Calculated properties

## clean GaAs(110) surface, etch step *AsH + HF(g) → F (on 1 Ga) + *AsH-H (HF splitting its H-F bond; once the site has reacted with 1 HF), 1.35 nm² slab model
r²SCAN+rVV10 results
As-H distance at the transition state (a bond that the reaction forms): 1.70 Å
F-H distance at the transition state (a bond that the reaction breaks): 1.31 Å
lower bound on the transition state's imaginary frequency: 621 cm-1